{"formula": "hexagonal Ta₄ZnGaC₂", "sg": "P6̄m2", "xc": "r2SCAN", "lattice parameter along the a axis [Å]": 3.111, "c lattice constant [Å]": 13.56}
{"formula": "1T-PtTe₂", "observed": "a = 4.018, c = 5.212 Å (CdI2 type)", "xc": "r2SCAN", "lattice parameter along the a axis [Å]": 4.048, "c lattice constant [Å]": 5.533}
{"formula": "M'-YTaO4", "sg": "P2/c", "case": "Pb substituting for Y, 1 in 4", "xc": "r2SCAN", "lattice parameter along the a axis [Å]": 5.136, "lattice parameter b [Å]": 5.565, "c lattice constant [Å]": 5.304, "average distance from the dopant site to its 8 nearest neighbors [Å]": 2.456, "ΔV_atom/V_atom [%]": 2.390}
{"formula": "monoclinic Ge₆Si₅C", "sg": "Pm", "xc": "r2SCAN", "lattice parameter along the a axis [Å]": 6.612, "lattice parameter b [Å]": 3.820, "c lattice constant [Å]": 9.340}